Computed values

PW91 gives Cs2CdF4 [#139] a calculated smallest direct gap of 4.676 eV. TPSS predicts that a neutral Sb-on-In antisite (Sb_{In}) in InSbNi2O6 [#146] (vs. pure elements, 40 atoms/cell) (remark: not the ground state; doubtful: it includes the strain energy of another functional's geometry) has a defect formation energy of 1.44 eV. DFT-r2SCAN gives a Sn substitutional on In (Sn_{In}) in YScInN3 [#44] (1 in every 9 substituted) a lattice constant a of 3.314 Å, a lattice constant b of 4.727 Å, a lattice constant c of 9.880 Å, a mean distance from the doped site to its 6 nearest neighbours of 2.295 Å and a change in volume per atom of -0.149 %. rVV10 predicts that Re substituting for Mo (site 1 of 3) in WMo3S4Te4 [P3m1] (1 in 9) has a substitution energy of 1.46 eV.